Computed values

PBE0-D3(BJ) run on the gas-phase reaction GeCl2(PH3) → GeCl2 + PH3 finished: R(Ge-P_LG) in the reactant, LG = leaving group = 2.592 Å, total bond order to the leaving ligand (Wiberg-Mayer analysis) = 0.61, reciprocal of the compliance constant of the bond that breaks = 42 N/m, total Bader charge of the departing ligand in the reactant complex = 0.18 e, De to unrelaxed fragments = 69 kJ/mol
PBE0-D3(BJ) run on the gas-phase reaction GeH2(PH3) → GeH2 + PH3 finished: R(Ge-P_LG) in the reactant, LG = leaving group = 2.403 Å, total bond order to the leaving ligand (Wiberg-Mayer analysis) = 0.81, reciprocal of the compliance constant of the bond that breaks = 95 N/m, total Bader charge of the departing ligand in the reactant complex = 0.13 e, De to unrelaxed fragments = 115 kJ/mol